First-principles data

When Hf substituting for Ti (site 2 of 3) in Ti5Al2N3 (space group R-3m) (1 in 20) is calculated with DFT-PBEsol, the electronic DOS in a window of about ±0.4 eV centered on the Fermi energy is 0.445 states/eV per atom.

When the (010) surface of Sr5AgO6 (space group C2/m) (5.3 Å film) is calculated with DFT-HSE06, the electron work function is 2.04 eV.